Computed values

1. TiP₂O₆F₂ in P3̄m1, sheet, 1 layer: HSE06+D3 mean nearest-neighbour distance 1.546 Å, thickness excluding van der Waals radii 6.132 Å, cell parameter a 5.206 Å
2. (0 0 1) Sc₃Se₂S surface in Immm, 17.1 Å film: r2SCAN mean nearest-neighbour distance 2.597 Å, distance between the top and bottom atomic planes of the slab 15.59 Å, shortest interatomic contact 2.461 Å
3. (112̄0) Ga₄BP₄Sb surface in R3m, 7.6 Å film: r2SCAN mean nearest-neighbour distance 2.261 Å, distance between the top and bottom atomic planes of the slab 7.054 Å, shortest interatomic contact 1.960 Å
4. (101̄1) KTO surface in R3̄, 13.6 Å film: HSE06 mean nearest-neighbour distance 2.056 Å, distance between the top and bottom atomic planes of the slab 13.42 Å, shortest interatomic contact 1.778 Å
5. intermetallic Ba₄Au₃, (10-11) film, about 9 Å thick, with Ca for the outermost Ba: PBEsol mean nearest-neighbour distance 3.107 Å, thickness excluding van der Waals radii 8.061 Å, nearest-neighbor distance between a substituted site and the rest of the film 2.969 Å
6. (112̄0) HfZr₃Sb₂P₂ surface in P3m1, 5.7 Å film: PBEsol mean nearest-neighbour distance 2.564 Å, distance between the top and bottom atomic planes of the slab 4.330 Å, shortest interatomic contact 2.426 Å
7. (0 1 0) intermetallic La₃PtCu surface in C2/m, 4.0 Å film: r2SCAN mean nearest-neighbour distance 2.742 Å, distance between the top and bottom atomic planes of the slab 3.003 Å, shortest interatomic contact 2.511 Å
8. CeRuSi₃ (cerium ruthenium silicide) in I4mm, (1 0 0) face, 10.4 Å film: r2SCAN mean nearest-neighbour distance 2.478 Å, distance between the top and bottom atomic planes of the slab 8.384 Å, shortest interatomic contact 2.284 Å
9. Tl₂O₂ClBr in Pmm2, sheet, 2 layers: HSE06+D3 mean nearest-neighbour distance 2.350 Å, thickness excluding van der Waals radii 14.66 Å, average interlayer spacing 8.719 Å
10. RbCl₂ (rubidium chloride) in I4/mmm, (1 0 0) face, 6.7 Å film: HSE06 mean nearest-neighbour distance 2.635 Å, distance between the top and bottom atomic planes of the slab 4.300 Å, shortest interatomic contact 2.049 Å
11. intermetallic TiRh, (001) film, about 8 Å thick, with Au for the outermost Rh: PBEsol mean nearest-neighbour distance 2.559 Å, thickness excluding van der Waals radii 6.972 Å, nearest-neighbor distance between a substituted site and the rest of the film 2.574 Å
12. Rb₂YScS₄ (rubidium yttrium scandium sulfide), (11-20) film, about 8 Å thick, with Na for the outermost Rb: PBEsol mean nearest-neighbour distance 2.617 Å, thickness excluding van der Waals radii 7.327 Å, nearest-neighbor distance between a substituted site and the rest of the film 2.692 Å
13. (112̄0) In₄AlAs₃Sb₂ surface in R3m, 8.7 Å film: r2SCAN mean nearest-neighbour distance 2.623 Å, distance between the top and bottom atomic planes of the slab 7.698 Å, shortest interatomic contact 2.464 Å
14. YCo4Sn6 in I-42m, (001) surface, 13.9 Å film: r2SCAN mean nearest-neighbour distance 2.568 Å, distance between the top and bottom atomic planes of the slab 13.57 Å, shortest interatomic contact 2.443 Å
15. (0 1 0) intermetallic PtNiCu₃ surface in Imm2, 3.5 Å film: r2SCAN mean nearest-neighbour distance 2.429 Å, distance between the top and bottom atomic planes of the slab 2.636 Å, shortest interatomic contact 2.385 Å
16. RbCaSb in P4/nmm, (100) surface, 10.7 Å film: HSE06 mean nearest-neighbour distance 3.269 Å, distance between the top and bottom atomic planes of the slab 7.903 Å, shortest interatomic contact 3.022 Å